Calculated properties

SevenNet-0 (machine-learned potential) run on OsAc2KSe6 (space group Fm-3m) (remark: without LO-TO splitting) finished: highest phonon wavenumber at q = 0 (without LO–TO splitting) = 302 1/cm
r2SCAN meta-GGA run on CdK2SiTe4 (space group Fmm2) finished: m_e* = 0.57 m_e
TASK run on LuGaO3 (space group Cmcm) finished: m_e* = 0.38 m_e
HSE06 hybrid DFT run on RuCoPbO6 (space group P312) finished: calculated E_g = 0.00 eV